Simulation summary

Q: What does r²SCAN+rVV10 give for a bilayer of WSiGeN4 (N-Si-N-W-N-Ge-N from the bottom) on WSiGeN4 (N-Ge-N-W-N-Si-N from the bottom) midway between AbBcBbA BaAcAaB and AbBcBbA CbBaBbC stacking (sites lettered from the bottom, anions in capitals) (remark: not checked against measurements)?
A: The energy relative to AbBcBbA BaAcAaB stacking is 41.27 meV per unit cell and the interlayer spacing between the facing atomic planes is 3.093 Å.

Task: estimate the r²SCAN+rVV10 result for a bilayer of WSiGeN4 (N-Ge-N-W-N-Si-N from the bottom) on MoSi2N4 with its upper layer shifted 5/6 of the cell's long diagonal from AbBcBbA AcCbCcA stacking (sites lettered from the bottom, anions in capitals, strained to a common lattice, AbBcBbA BaAcAaB is at 1/3) (remark: not checked against measurements).
Answer: energy relative to AbBcBbA BaAcAaB stacking 62.84 meV per unit cell, interlayer spacing between the facing atomic planes 3.213 Å and electrostatic potential step (vacuum above minus below) 545.8 mV

Q: What does LDA give for a bilayer of WSiGeN4 (N-Ge-N-W-N-Si-N from the bottom) on WSi2N4 in AbBcBbA CbBaBbC stacking (sites lettered from the bottom, anions in capitals, strained to a common lattice) (remark: not checked against measurements)?
A: The energy relative to AbBcBbA BaAcAaB stacking is 39.69 meV per unit cell, the interlayer spacing between the facing atomic planes is 3.099 Å, the electrostatic potential step (vacuum above minus below) is 516.2 mV, the interlayer shear mode of rigid layers is 6.4 cm-1 and the interlayer breathing mode of rigid layers is 19.6 cm-1.

Q: What does optB86b-vdW give for a bilayer of MoSiGeN4 (N-Ge-N-Mo-N-Si-N from the bottom) on MoSi2N4 in AbBcBbA AcCbCcA stacking (sites lettered from the bottom, anions in capitals, strained to a common lattice) (remark: not checked against measurements)?
A: The energy relative to AbBcBbA BaAcAaB stacking is 74.15 meV per unit cell, the interlayer spacing between the facing atomic planes is 3.403 Å and the electrostatic potential step (vacuum above minus below) is 555.3 mV.